Simulation summary

| Compound | Space group | Case | Method | Calculated smallest direct gap [eV] | experiment |
|---|---|---|---|---|---|
| zinc-blende AlP | F-43m | +2% uniaxial strain along [001] | HSE06@PBE | 4.034 | unstrained AlP (F-43m): smallest direct gap = 3.6 eV (298 K) |
| wurtzite ZnO | P63mc | +1.6% biaxial strain in the (0001) plane, other dimensions held | PBE0@PBE | 3.224 | unstrained ZnO (hexagonal, P63mc): band gap = 3.35 eV |
| antifluorite K2Se | - | - | PBE0@PBE | 3.909 | - |
| zinc-blende CdS | F-43m | +0.75% biaxial strain in the (110) plane | HSE06@PBE | 1.981 | unstrained CdS (cubic, F-43m): band gap = 2.5 eV (direct) |